Calculated properties

Compound & Functional & Remark & Maximum possible log10 k∞ at 200 °C, k∞ in s⁻¹ & Maximum possible log10 k∞ at 300 °C, k∞ in s⁻¹ & Maximum possible log10 k∞ at 400 °C, k∞ in s⁻¹ \\
\hline
the gas-phase reaction RhCp(CO)(PF3) → RhCp(PF3) + CO & a collision-limit estimate on CCSD(T)//PBE0-D3(BJ) & not checked against measurements; a ground state's spin is unsure & -7.9 & -3.4 & -0.2 \\
gas-phase reaction Mg(NEtMe)2 → Mg(NEtMe) + NEtMe & a collision-limit estimate on r²SCAN-D4//PBE0-D3(BJ) & not checked against measurements & -9.3 & -4.2 & -0.6 \\
the gas-phase reaction [InMe2F]2 → 2 InMe2F & a collision-limit estimate on ωB97M-V//PBE0-D3(BJ) & not checked against measurements & -2.7 & 1.0 & 3.6 \\
gas-phase reaction Ni(CO)3(PH3) → Ni(CO)2(PH3) + CO & a collision-limit estimate on PBE0-D3(BJ) & not checked against measurements & 5.1 & 7.4 & 9.0 \\